{"compound": "Nb3Ru6In2Ga", "space_group": "Immm", "method": "DFT-r2SCAN", "volume [Å³ per atom]": 15}
{"compound": "BaZn2GeSn", "space_group": "I4mm", "method": "DFT-PBEsol", "resistivity times mean free path, ρλ (along c) [10⁻¹⁶ Ω m²]": 43.58}
{"compound": "intermetallic Ni5Ag", "space_group": "Cmmm", "system": "constrained to the Ni5In lattice", "method": "DFT-r2SCAN", "mean distance to the nearest neighbour [Å]": 2.485, "mean distance from the Ag site to its 12 nearest neighbours [Å]": 2.606}
{"compound": "thallium lithium calcium oxide (TlLiCa3O4)", "space_group": "Cm", "method": "DFT-r2SCAN", "mean distance from the Ca site to its first shell of neighbours [Å]": 2.295}
{"compound": "beryllium zinc cadmium sulfide (BeZn2CdS4)", "space_group": "P-42m", "method": "PBEsol+D3(BJ)", "calculated smallest direct gap [eV]": 2.061}
{"compound": "In3Al2P4Sb", "space_group": "Imm2", "system": "[100] axis strained by +1.6%, remaining dimensions unchanged", "method": "DFT-PBEsol", "energy relative to the unstrained cell [meV/atom]": 2.339, "uniaxial stress, positive in tension [GPa]": 1.862}
{"compound": "cesium potassium ruthenium hydride (Cs2KRuH6)", "space_group": "Fm-3m", "method": "MACE-MPA-0 (machine-learned potential)", "shear modulus (Hill average) [GPa]": 11.49, "Young's modulus (Hill average) [GPa]": 30.08, "elastic constant C11 [GPa]": 42.44, "elastic constant C12 [GPa]": 18.26, "elastic constant C44 [GPa]": 11.10, "Poisson's ratio (Hill average)": 0.309}
{"compound": "intermetallic TiIr2Zn", "space_group": "P4/mmm", "method": "DFT-HSE06", "calculated band gap [eV]": 0.0}
{"compound": "HHgOF", "space_group": "Pnma", "method": "DFT-PBEsol", "hole mass (harmonic mean over directions) [m_e]": 1.386}
{"compound": "intermetallic SrAl4", "space_group": "I4/mmm", "system": "constrained to the SrMg4 lattice", "method": "DFT-HSE06", "calculated band gap [eV]": 0.0}
{"compound": "intermetallic Pt9Al2Sn", "space_group": "P-3m1", "method": "DFT-PBEsol", "bulk modulus [GPa]": 247}
{"compound": "tin titanium telluride (SnTi2Te6)", "space_group": "P-31m", "method": "r2SCAN+D3(BJ)", "remark": "without LO-TO splitting", "highest zone-center phonon frequency [cm⁻¹]": 247}
{"compound": "intermetallic W3Ni2", "space_group": "C2/m", "method": "DFT-r2SCAN", "bulk modulus [GPa]": 286}
{"compound": "Al4P2AsSb", "space_group": "Amm2", "system": "+0.75% isotropic strain within the (001) plane", "method": "DFT-r2SCAN", "volume [Å³ per atom]": 23}
{"compound": "intermetallic Sc2ZnAl3", "space_group": "R-3m", "system": "+0.75% isotropic strain within the (0001) plane", "method": "DFT-r2SCAN", "remark": "without LO-TO splitting", "highest zone-center phonon frequency [cm⁻¹]": 438}
{"compound": "calcium magnesium selenide (CaMgSe2)", "space_group": "Cmcm", "method": "DFT-HSE06", "density [g/cm³]": 3.617, "mean distance to the nearest neighbour [Å]": 2.647, "lattice constant a [Å]": 4.260, "lattice constant b [Å]": 16.58, "lattice constant c [Å]": 5.780, "mean distance from the Se site to its first shell of neighbours [Å]": 2.849}